Simulation summary

formula; symmetry; case; theory; result
GaAl3N2As2; P3m1; -; PBEsol; frequency of the lowest Γ-point optical mode (negative values denote imaginary frequencies) 54.34 cm⁻¹
Ba4SeTe3; Pmmm; at 4.5 GPa; r2SCAN; "frequency of the lowest Γ-point optical mode (negative values denote imaginary frequencies) 39.87 cm⁻¹; orientationally averaged electronic relative permittivity εr,∞ 5.599; long-wavelength refractive index n∞ averaged over polarisation directions 2.366"
In2SnPb; I-4m2, #119; [010] axis strained uniaxially by +2%; LDA; frequency of the lowest Γ-point optical mode (negative values denote imaginary frequencies) 56.44 cm⁻¹
stannite Cu2CdSiTe4; I-42m; +0.5% biaxial strain in the (001) plane; PBEsol; frequency of the lowest Γ-point optical mode (negative values denote imaginary frequencies) 41.68 cm⁻¹
Al2RuCu; Fm-3m, #225; keeping the Ti2RuCu lattice; PBEsol; "frequency of the lowest Γ-point optical mode (negative values denote imaginary frequencies) 119.9 cm⁻¹; electron-phonon coupling parameter 0.421; electron MFP at 300 K 7.613 nm"
Sc3In2Al2N7; R-3m, #166; -1% biaxial strain parallel to (0001); r2SCAN; frequency of the lowest Γ-point optical mode (negative values denote imaginary frequencies) 77.39 cm⁻¹
HfTiGe2Te2; P4mm, #99; -; PBEsol; frequency of the lowest Γ-point optical mode (negative values denote imaginary frequencies) 97.59 cm⁻¹
NaSr2InI2Br4; P1, #1; P = 2 GPa; r2SCAN+D3(BJ); "frequency of the lowest Γ-point optical mode (negative values denote imaginary frequencies) 35.63 cm⁻¹; orientationally averaged electronic relative permittivity εr,∞ 3.882; long-wavelength refractive index n∞ averaged over polarisation directions 1.970"
Ge9C; R3m, #160; [0001] axis strained uniaxially by -1.6%; PET-OMAD-S (machine-learned potential); frequency of the lowest Γ-point optical mode (negative values denote imaginary frequencies) 43.36 cm⁻¹
KCuF2; I-42d; -; PBEsol; frequency of the lowest Γ-point optical mode (negative values denote imaginary frequencies) -209.7 cm⁻¹
K2Li2SnTe4; C222, #21; -; r2SCAN+D3(BJ)-ATM; frequency of the lowest Γ-point optical mode (negative values denote imaginary frequencies) 37.66 cm⁻¹
Al4As3Sb; Pmm2; at 6 GPa; r2SCAN; "frequency of the lowest Γ-point optical mode (negative values denote imaginary frequencies) 65.99 cm⁻¹; direction-averaged lattice contribution to the thermal conductivity at 300 K 48.18 W/m·K; orientation-averaged phonon thermal conductivity at 300 K for isotopically pure material 48.82 W/m·K"
CaAgF4; I4/mcm, #140; -; PBEsol; frequency of the lowest Γ-point optical mode (negative values denote imaginary frequencies) 86.79 cm⁻¹
MoPt; Pmma, #51; [001] axis strained uniaxially by +1%; AM05; frequency of the lowest Γ-point optical mode (negative values denote imaginary frequencies) 96.44 cm⁻¹
PtPd2Ga; P4/mmm; -; PBEsol; frequency of the lowest Γ-point optical mode (negative values denote imaginary frequencies) 105.0 cm⁻¹
LiRhNiIn; F-43m, #216; -; r2SCAN; frequency of the lowest Γ-point optical mode (negative values denote imaginary frequencies) 161.1 cm⁻¹